r2SCAN predicts that the neutral O self-interstitial in thorite (O4SiTh) (36-atom supercell, referenced to the pure elements) has a defect formation energy of 1.63 eV.
PBE+D3 predicts that AuBr in #138 has a harmonic average of the effective mass of holes over crystal directions of 0.959 m₀.
WC predicts that CaF2HgI2(11-20) in #166 (7.8 Å thick) has a theoretical bandgap energy of 2.19 eV.
PBE gives the (010) surface of FeNiB2 in P21/m (7.5 Å film) (remark: doubtful) a surface formation energy of 2.94 J/m^2.
PET-OMAD-S (machine-learned potential) gives As2CsZr2(100) in #139 (9.1 Å thick) a surface formation energy of 0.96 J/m^2.
HSE06@PBE predicts that a 2D sheet of 1T-HfSe2 (3 layers thick) has a VBM depth below vacuum of 5.87 eV.
SCAN predicts that a neutral Si antisite on the P site (site 3 of 3) in a sheet of PSi (simulation box of 36 atoms) (remark: doubtful) has a VBM depth below vacuum of 5.73 eV.
PBEsol predicts that a Bi atom occupying a Ti lattice site in HfO8TiZr2 in #6 (substitution level 1/4) (remark: doubtful: it includes the strain energy of another functional's geometry) has a substitutional energy of 6.66 eV.
PBE gives tetragonal Si2W(001) (3.9 Å thick) a density of states within about 0.2 eV of the Fermi energy of 1.087 states/eV per atom.
LDA gives CuInY2 in #123 an atomic volume of 22.4 Å³/atom.
rev-vdW-DF2 predicts that Mo3ReS5Te3 in #8 (remark: doubtful: it includes the strain energy of another functional's geometry) has an enthalpy of formation of -0.53 eV/atom.
PBE predicts that ordered Hf0.5Zr0.5C in #166 has an atomic volume of 12.8 Å³/atom.
r2SCAN gives rocksalt SbY(110) (13.0 Å thick) (remark: doubtful: it includes the strain energy of another functional's geometry) a surface formation energy of 1.13 J/m^2.
PBEsol gives neutral H at an interstitial site in GeN2Zn in #156 (36-atom supercell, referenced to the pure elements) a defect formation energy of 0.51 eV.
PBEsol predicts that AlN3ScY(11-20) in #156 (8.0 Å thick) has a VBM depth below vacuum of 3.21 eV.
r2SCAN predicts that alpha-quartz GeO2 in P3121 has an enthalpy of formation of -1.75 eV/atom. Experimentally, it has a formation enthalpy of -131.7 kcal/mol (quartz type).
rev-vdW-DF2 predicts that a 2D sheet of 2H-MoTe2 in #194 (3 layers thick) has a theoretical bandgap energy of 0.80 eV. Experimentally, MoTe2 (P63/mmc) has an optical gap of 1.1 eV (monolayer, direct).
LDA predicts that the (111) surface of In in Fm-3m (8.3 Å film) has an electron work function of 4.13 eV. In the lab, In (I4/mmm) shows a work function of 4.09 eV (polycrystal, photoelectric effect).
PBE predicts that Al(001) (10.0 Å thick) has an electron work function of 4.29 eV. Experiment gives the (001) surface of Al (Fm-3m) a work function of 4.41 eV (fcc, (001) face).
r2SCAN gives N2ScY(100) in #129 (10.1 Å thick) an average nearest-neighbor distance of 2.196 Å, a film thickness (nucleus to nucleus) of 8.342 Å and a separation of the closest pair of atoms of 2.109 Å.
PBE predicts that Co2PdSi6(10-11) in #164 (6.2 Å thick) has a density of states within about 0.2 eV of the Fermi energy of 0.346 states/eV per atom.
r2SCAN gives a neutral Ti vacancy defect in H-phase CSTi2 (simulation box of 32 atoms) a density of states within about 0.4 eV of the Fermi energy of 0.324 states/eV per atom.
SevenNet-l3i5 (machine-learned potential) gives P substituting for O (site 1 of 4) in Sr3Ti2SnO9 in P4/mmm (1 in 18) a substitutional energy of 5.45 eV.
PBE gives a Nb atom occupying a Mo lattice site in ordered W0.5Mo0.5O3 in #99 (substitution level 1/4) a substitutional energy of -0.88 eV.